Calculated properties

According to DFT (PBEsol), ordered Ga₀.₆Al₀.₄As (space group I4̄m2, no. 119) has a lowest optical phonon at the zone centre (negative if imaginary) of 59.08 cm⁻¹, a mean lattice thermal conductivity at 300 K of 28.90 W/(m K), a lattice thermal conductivity across the c axis at 300 K of 32.68 W/(m K) and a mean lattice thermal conductivity at 300 K with a single isotope of each element of 29.27 W/(m K).
According to rSCAN, Cd₂O₃Sr (space group P3̄m1, no. 164) has a calculated band gap of 1.23 eV.
At the HSEsol level, BaCu₃ (space group R3̄m, no. 166) (remark: doubtful) shows a mean Fermi velocity of 5.808 10⁵ m/s.
According to DFT (PBEsol), N₃RuTiZr (space group P312, no. 149) (remark: doubtful) has a resistivity from phonons at 300 K (in the basal plane) of 135.0 μΩ cm, a resistivity from phonons at 300 K (along c) of 152.5 μΩ cm, an electron-phonon coupling constant λ of 1.379 and an electrons' mean free path at 300 K of 1.284 nm.